Formula & Method & net change in energy since the start [eV] \\
\hline
Si: the Si(001) surface with 2 B, 1 P and 2 H added, and 2 Si removed, structure 4d4708 & r²SCAN & -4.14 \\